LaTaIr2Al (I-4m2, No. 119) was studied in r²SCAN, where its principal component of the electric field gradient at the lanthanum site equals 9.97 ×10²¹ V/m², its ηQ(La) equals 0.00, its La quadrupolar coupling constant CQ (absolute value) equals 49.6 MHz, its highest pure quadrupole resonance frequency of lanthanum equals 10.6 MHz, its principal component of the electric field gradient at the tantalum site equals 10.3 ×10²¹ V/m² and its ηQ(Ta) equals 0.00.
Within r2SCAN+U, Ca2CoNbO6 (P21/m, No. 11) is found to have a principal component of the electric field gradient at the cobalt site of 15.7 ×10²¹ V/m², a ηQ(Co) of 0.03, a Co quadrupolar coupling constant CQ (absolute value) of 159 MHz, a highest pure quadrupole resonance frequency of cobalt of 34.1 MHz, a principal component of the electric field gradient at the niobium site of 4.99 ×10²¹ V/m² and a ηQ(Nb) of 0.19.
Within r²SCAN, LiPuHfS4 (Imma, No. 74) is found to have a principal component of the electric field gradient at the lithium site of 0.019 ×10²¹ V/m², a ηQ(Li) of 0.05, a Li quadrupolar coupling constant CQ (absolute value) of 0.018 MHz, a highest pure quadrupole resonance frequency of lithium of 0.009 MHz, a principal component of the electric field gradient at the hafnium site of -8.19 ×10²¹ V/m² and a ηQ(Hf) of 0.21.
Within r²SCAN, Sr2Ag2NpS5 (C2/m, No. 12) is found to have a principal component of the electric field gradient at the silver site of 7.74 ×10²¹ V/m², a ηQ(Ag) of 0.59, a principal component of the electric field gradient at the strontium site of 3.82 ×10²¹ V/m², a ηQ(Sr) of 0.21, a Sr quadrupolar coupling constant CQ (absolute value) of 28.2 MHz and a highest pure quadrupole resonance frequency of strontium of 4.68 MHz.
KRuAsO6 (P312, No. 149) was studied in r²SCAN, where its principal component of the electric field gradient at the oxygen site equals 7.93 ×10²¹ V/m², its ηQ(O) equals 0.73, its O quadrupolar coupling constant CQ (absolute value) equals 4.91 MHz and its highest pure quadrupole resonance frequency of oxygen equals 1.36 MHz.
TlSc(CO3)2 (C2/c, No. 15) was studied in r²SCAN, where its principal component of the electric field gradient at the carbon site equals 2.83 ×10²¹ V/m² and its ηQ(C) equals 0.09.
Within r²SCAN, LaAcN2 (R-3m, No. 166) is found to have a principal component of the electric field gradient at the lanthanum site of 3.02 ×10²¹ V/m², a ηQ(La) of 0.00, a La quadrupolar coupling constant CQ (absolute value) of 15.1 MHz, a highest pure quadrupole resonance frequency of lanthanum of 3.23 MHz, a principal component of the electric field gradient at the actinium site of -8.80 ×10²¹ V/m² and a ηQ(Ac) of 0.00.
Within r2SCAN+rVV10, Cs2CaMgSb2 (P-4m2) is found to have a principal component of the electric field gradient at the cesium site of -1.22 ×10²¹ V/m², a ηQ(Cs) of 0.53, a Cs quadrupolar coupling constant CQ (absolute value) of 0.101 MHz, a highest pure quadrupole resonance frequency of cesium of 0.021 MHz, a principal component of the electric field gradient at the calcium site of 0.96 ×10²¹ V/m² and a ηQ(Ca) of 0.00.
Ta2NbSe2S4 (P3m1, No. 156) was studied in r2SCAN+rVV10, where its principal component of the electric field gradient at the niobium site equals -7.93 ×10²¹ V/m², its ηQ(Nb) equals 0.00, its Nb quadrupolar coupling constant CQ (absolute value) equals 61.4 MHz and its highest pure quadrupole resonance frequency of niobium equals 10.2 MHz.
Within r²SCAN, SmNi4Sn2 (I4/mcm, No. 140) is found to have a principal component of the electric field gradient at the nickel site of -1.92 ×10²¹ V/m², a ηQ(Ni) of 0.04, a Ni quadrupolar coupling constant CQ (absolute value) of 7.52 MHz, a highest pure quadrupole resonance frequency of nickel of 3.76 MHz, a principal component of the electric field gradient at the tin site of 9.94 ×10²¹ V/m² and a ηQ(Sn) of 0.26.
Mg2Rh4GaSn (P4/mmm) was studied in r²SCAN, where its principal component of the electric field gradient at the rhodium site equals -1.22 ×10²¹ V/m², its ηQ(Rh) equals 0.59, its principal component of the electric field gradient at the gallium site equals -0.27 ×10²¹ V/m², its ηQ(Ga) equals 0.00, its Ga quadrupolar coupling constant CQ (absolute value) equals 1.14 MHz and its highest pure quadrupole resonance frequency of gallium equals 0.568 MHz.
Within r2SCAN+rVV10, KTlZnI4 (P21/m, No. 11) is found to have a principal component of the electric field gradient at the potassium site of 0.73 ×10²¹ V/m², a ηQ(K) of 0.90, a K quadrupolar coupling constant CQ (absolute value) of 1.07 MHz, a highest pure quadrupole resonance frequency of potassium of 0.604 MHz, a principal component of the electric field gradient at the thallium site of -4.19 ×10²¹ V/m² and a ηQ(Tl) of 0.45.
Within r²SCAN, Ni15RhGe4 (P4/mmm, No. 123) is found to have a principal component of the electric field gradient at the rhodium site of -1.48 ×10²¹ V/m² and a ηQ(Rh) of 0.00.
NbFe4Au (F-43m, No. 216) was studied in r²SCAN, where its principal component of the electric field gradient at the niobium site equals 0.00 ×10²¹ V/m², its principal component of the electric field gradient at the iron site equals -7.79 ×10²¹ V/m², its ηQ(Fe) equals 0.00 and its principal component of the electric field gradient at the gold site equals 0.00 ×10²¹ V/m².
CuAsO3 (Pmma, No. 51) was studied in r2SCAN+rVV10, where its principal component of the electric field gradient at the copper site equals -12.5 ×10²¹ V/m², its ηQ(Cu) equals 0.30, its Cu quadrupolar coupling constant CQ (absolute value) equals 66.4 MHz and its highest pure quadrupole resonance frequency of copper equals 33.7 MHz.
MoRh2Al8 (Immm, No. 71) was studied in r²SCAN, where its principal component of the electric field gradient at the molybdenum site equals -2.25 ×10²¹ V/m², its ηQ(Mo) equals 0.68, its Mo quadrupolar coupling constant CQ (absolute value) equals 1.20 MHz, its highest pure quadrupole resonance frequency of molybdenum equals 0.333 MHz, its principal component of the electric field gradient at the rhodium site equals -6.34 ×10²¹ V/m² and its ηQ(Rh) equals 0.93.
Within r²SCAN, ScRh2PdB (P4/mmm, No. 123) is found to have a principal component of the electric field gradient at the scandium site of -0.75 ×10²¹ V/m², a ηQ(Sc) of 0.00, a Sc quadrupolar coupling constant CQ (absolute value) of 3.98 MHz, a highest pure quadrupole resonance frequency of scandium of 0.854 MHz, a principal component of the electric field gradient at the rhodium site of 4.55 ×10²¹ V/m² and a ηQ(Rh) of 0.58.
PtSiP (Pbca, No. 61) was studied in r²SCAN, where its principal component of the electric field gradient at the silicon site equals 6.43 ×10²¹ V/m², its ηQ(Si) equals 0.57, its principal component of the electric field gradient at the phosphorus site equals 3.09 ×10²¹ V/m² and its ηQ(P) equals 0.94.
Sc2CuAgSn2 (P3m1) was studied in r²SCAN, where its principal component of the electric field gradient at the copper site equals -0.98 ×10²¹ V/m², its ηQ(Cu) equals 0.00, its Cu quadrupolar coupling constant CQ (absolute value) equals 5.23 MHz, its highest pure quadrupole resonance frequency of copper equals 2.61 MHz, its principal component of the electric field gradient at the silver site equals 1.43 ×10²¹ V/m² and its ηQ(Ag) equals 0.00.
InGa2Sn2 (I4/mmm) was studied in r²SCAN, where its principal component of the electric field gradient at the indium site equals -2.59 ×10²¹ V/m², its ηQ(In) equals 0.00, its In quadrupolar coupling constant CQ (absolute value) equals 48.3 MHz, its highest pure quadrupole resonance frequency of indium equals 8.05 MHz, its principal component of the electric field gradient at the gallium site equals -7.33 ×10²¹ V/m² and its ηQ(Ga) equals 0.00.
BaZn2P2 (I4/mmm, No. 139) was studied in r²SCAN, where its principal component of the electric field gradient at the barium site equals -1.75 ×10²¹ V/m², its ηQ(Ba) equals 0.00, its Ba quadrupolar coupling constant CQ (absolute value) equals 9.97 MHz, its highest pure quadrupole resonance frequency of barium equals 4.99 MHz, its principal component of the electric field gradient at the zinc site equals -0.31 ×10²¹ V/m² and its ηQ(Zn) equals 0.00.
Within r2SCAN+rVV10, InZr4Te8 (R-3m, No. 166) is found to have a principal component of the electric field gradient at the indium site of -0.86 ×10²¹ V/m², a ηQ(In) of 0.00, an In quadrupolar coupling constant CQ (absolute value) of 16.0 MHz and a highest pure quadrupole resonance frequency of indium of 2.66 MHz.
Within r2SCAN+rVV10, C12H15ClFN (P21, No. 4) is found to have a principal component of the electric field gradient at the nitrogen site of 3.15 ×10²¹ V/m², a ηQ(N) of 0.79, a N quadrupolar coupling constant CQ (absolute value) of 1.56 MHz, a highest pure quadrupole resonance frequency of nitrogen of 1.47 MHz, a principal component of the electric field gradient at the chlorine site of -2.42 ×10²¹ V/m² and a ηQ(Cl) of 0.17.
TaNb2Pd8 (C2/m, No. 12) was studied in r²SCAN, where its principal component of the electric field gradient at the tantalum site equals -6.84 ×10²¹ V/m², its ηQ(Ta) equals 0.28, its Ta quadrupolar coupling constant CQ (absolute value) equals 525 MHz, its highest pure quadrupole resonance frequency of tantalum equals 112 MHz, its principal component of the electric field gradient at the niobium site equals 1.90 ×10²¹ V/m² and its ηQ(Nb) equals 0.14.